Task: estimate the MACE-MPA-0 (machine-learned potential) result for GeTaY (space group P4/nmm).
Answer: elastic constant C44 62.97 GPa and νH 0.295

Task: estimate the DFT (r2SCAN) result for AsNiV (space group Pnma) (uniaxial strain ∥ [100]: +1%).
Answer: mean density of states in a window of roughly ±0.4 eV centred on EF 0.631 states/eV per atom, elastic strain energy 0.618 meV atom⁻¹ and applied uniaxial stress (σ > 0 for tension) 1.534 GPa

Task: estimate the M05 result for Mg₆SeTe₅ (space group C2/m) (+1.2% shear, axes [001] and [010]).
Answer: calculated lowest direct bandgap 2.050 eV

Q: What does rSCAN give for AlGaN₅Sc₃ (space group Imm2) (remark: doubtful: it includes the strain energy of another functional's geometry)?
A: The enthalpy of formation is -1.6 eV per atom.